Calculated properties

CoPS (space group No. 31), neutral S-on-P antisite (SP), periodic cell with 24 atoms; DFT (PBEsol) (remark: doubtful); net magnetic moment of the simulation cell (spin only) 0.236 μB; largest local magnetic moment (spin contribution) 0.062 μB
IrLiNa2Cl6 (space group No. 146), Pb incorporated on the Na sublattice (PbNa) (site 1 of 2), 1 out of 8; DFT (PBEsol); net magnetic moment of the simulation cell (spin only) 1 μB; largest local magnetic moment (spin contribution) 0.152 μB
La3NTe3 (space group No. 12), P incorporated on the Te sublattice (PTe) (next to 5 La and 1 Te), 16.7% P-doped; BEEF-vdW; net magnetic moment of the simulation cell (spin only) 1 μB; largest local magnetic moment (spin contribution) 0.193 μB
OsRb2F2Cl4 (space group No. 12), neutral F vacancy (VF), periodic cell with 36 atoms; r2SCAN+D3(BJ); net magnetic moment of the simulation cell (spin only) 7 μB; largest local magnetic moment (spin contribution) 1.123 μB
ordered Cd0.5Zn0.5SiAs2 (space group No. 82), Au incorporated on the Zn sublattice (AuZn), 1 out of 8; optPBE-vdW (remark: doubtful); net magnetic moment of the simulation cell (spin only) 0.214 μB; largest local magnetic moment (spin contribution) 0.029 μB
rock-salt PbTe (space group Fm-3m), Pd substituting for Pb, 1 in 16; DFT (PBEsol) (remark: doubtful: the moment doesn't fit the electron count, so bands are partly filled on this k-mesh); net magnetic moment of the simulation cell (spin only) 0.749 μB; largest local magnetic moment (spin contribution) 0.193 μB
Na2SO3 (space group P-3), neutral S vacancy, 36-atom cell; PBEsol+SOC; net magnetic moment of the simulation cell (spin only) 3.999 μB; largest local magnetic moment (spin contribution) 1.027 μB; largest absolute orbital contribution to an atom's magnetic moment 0.002 μB
RuLaBa2O6 (space group No. 2), Mg incorporated on the La sublattice (MgLa), 1 out of 4; DFT (PBEsol) (remark: not the ground state; doubtful); net magnetic moment of the simulation cell (spin only) 11 μB